Calculated properties

r2SCAN+rVV10//rev-vdW-DF2 predicts that Hf(N(CH3)2)2 adsorbed on Si-terminated HfSi(210) (axes b < c < a) (remark: the same calculation in rev-vdW-DF2 missed its lab check) has a formation energy (against Hf(s), CH4(g), NH3(g) and H2(g)) of 1.63 eV.
optB88-vdW//rev-vdW-DF2 predicts that BN(CH3)2 on Mo(111) (remark: the same calculation in rev-vdW-DF2 missed its lab check) has a formation energy (against BH3(g), NH3(g), CH4(g) and H2(g)) of -0.83 eV.
HSE06 predicts that interstitial O in amorphous In-Ga-Zn oxide (In:Ga:Zn = 1:2:1) (at a site where it rests at charge 0 as a peroxide ion, with O bonded to Ga at 1.89 Å, Zn at 2.09 Å, and O bonded to Zn at 2.03 Å, In at 2.16 Å, Fermi level at the conduction band minimum, against ½O2) (remark: a learned potential made the glass; not checked against measurements, and a related check on crystals missed; a single hole may be bound too weakly; one site in one model; a lower form of another sort isn't counted) has a formation energy (charge -1) of 0.56 eV.
DD-PBE0 predicts that hydrogen-occupied oxygen vacancy (one H) in a-In-Ga-Zn-O, metal atomic ratio In:Ga:Zn = 2:1:1 (site mean, E_F set to the CBM, μ values = ½E(O2) and ½E(H2)) (remark: a learned potential made the glass; not checked against measurements) has a formation energy (charge +1) of 3.46 eV.